Computed values

Formula & Symmetry & Method & Result \\
\hline
Ag$_{2}$Ge$_{4}$HfTi & P4mm & DFT (r2SCAN) & resistivity times mean free path along worst axis 20.6 ×10⁻¹⁶ Ω m² \\
Hf2Ni2Cu & P4/mbm & DFT (r2SCAN) & mean interband ε2 from 800 to 2500 nm 39 \\
C22H18N4O2S2 & P-1 & r2SCAN+rVV10 & electron density of states mass 4.1 m_e; effective density of conduction states at 300 K 2.1e+20 per cm³; distance to the next conduction band 0.86 eV; hole mass 5.5 m_e; hole density of states mass 10 m_e; effective density of valence states at 300 K 7.9e+20 per cm³ \\
CaMg3Ir & P21/m & DFT (r2SCAN) & nearest neighbours (Mg–Ir) 2.61 Å; nearest neighbours (Ca–Ir) 2.95 Å \\